With DFT-r2SCAN, we obtain for Hf0.5Zr0.5O2 + 3.12 at.% Te (cation basis), orthorhombic Pbca, antipolar (fully relaxed, single Zr16Hf15TeO64 SQS) (remark: not checked against measurements) an energy relative to the polar Pca21 phase of -8.1 meV per formula unit.